Task: estimate the DD-PBE0 result for H_i in a-In-Si-O (In:Si = 14:1) (152-atom sample no. 6) (remark: a learned potential made the glass; the activation energy is too high, to judge by measurements on In-Ga-Zn oxides).
Answer: effective long-range hopping barrier with the deepest site as energy zero, charge +1 1.44 eV

Q: What does DFT-HSE06 give for H in an interstitial position in amorphous In-Ga-Sn-Zn oxide (In:Ga:Sn:Zn = 2:1:1:2) (145-atom sample no. 5) (remark: a learned potential made the glass; the activation energy is too high, to judge by measurements on In-Ga-Zn oxides)?
A: The effective long-range hopping barrier with the deepest site as energy zero, charge +1 is 1.39 eV.